Formula  Symmetry  Case  Method  Remark  Result
Hf1 S2 Se2 V1  -  neutral missing Hf atom (Va_Hf) in a sheet, pure-element reservoirs, 36-atom supercell  HSE06  doubtful: it includes the strain energy of another functional's geometry  ΔEf 8.16 eV
Al2 Se3  P3m1, trigonal  neutral Al self-interstitial (Alᵢ), selenium-rich, 45 atoms/cell  r2SCAN+D3(BJ)-ATM  -  ΔEf 4.66 eV
Cl4 Mg1 Tl2  C2/m, monoclinic  O on the Cl site (O_Cl) (2-fold site), O doping level: 12.5%  BLYP  doubtful  calculated width of the largest electronic gap close to EF 2.621 eV
Nb8 Ru1  I4/mmm, tetragonal  -  HSE06  -  density of states within about 0.2 eV of the Fermi energy 0.812 states/eV per atom
Co5 Ga1 Ni2  Amm2, orthorhombic  Pb on the Ga site (Pb_Ga), 1-in-4 replacement  r2SCAN  -  substitutional energy 2.64 eV
Al2 Co1 Fe1  -  (110) thin film, thickness ≈ 8 Å, Ni substituted for the outermost Co  PBEsol  -  work function 4.85 eV
Hf4RhCu  P4/mmm  (110) surface, 9.0 Å film  WC  doubtful: it includes the strain energy of another functional's geometry  surface energy per unit area 2.14 J/m2
InSb-IV  Cmcm  Bi substituting for In (site 2 of 2), 1 in 12  HSE03  -  density of states within about 0.4 eV of the Fermi energy 0.330 states/eV per atom
Al3 Cu1 Y2(11-20) slab  P3m1, trigonal  slab thickness = 4.4 Å  HISS  doubtful: it includes the strain energy of another functional's geometry  surface energy per unit area 1.43 J/m2
Y6Rh5Pd  Cmmm  neutral Pd-on-Rh antisite (site 2 of 3), 36-atom cell, from the pure elements  PET-OMat-S (machine-learned potential)  -  ΔEf -0.09 eV
ordered Cd₀.₆Zn₀.₄Se₀.₈Te₀.₂  Imm2, orthorhombic  neutral Te on the Cd site (Te_Cd) (next to 2 Se and 2 Te), calculated in a cell of 30 atoms  LDA  doubtful: the moment doesn't fit the electron count, so bands are partly filled on this k-mesh  calculated energy gap between occupied and unoccupied states 0.000 eV
As3 Be2 P1 Pb1 Sn1  P1, triclinic  -  MACE-MPA-0 (machine-learned potential)  -  Debye temperature derived from elastic moduli 280.5 K
Fe5Zn  Cmmm  -  MACE-MPA-0 (machine-learned potential)  -  bulk modulus B0 172 GPa
ordered In₀.₆₂₅Ga₀.₃₇₅Se  Pm, monoclinic  S on the Se site (S_Se) (site 8 of 8), 1-in-16 replacement  SOGGA11  -  calculated width of the largest electronic gap close to EF 1.047 eV; calculated energy gap between occupied and unoccupied states 1.047 eV
Cs3FeBr5  I4/mcm  Cl substituting for Br (next to 1 Fe), 1 in 20  HSE06  -  substitutional energy -0.36 eV
Bi1 Cu1 Se3 Sr1(010) slab  P2₁/m, monoclinic  slab thickness = 4.1 Å  PET-OMat-S+D3(BJ) (machine-learned potential)  -  surface energy per unit area 0.60 J/m2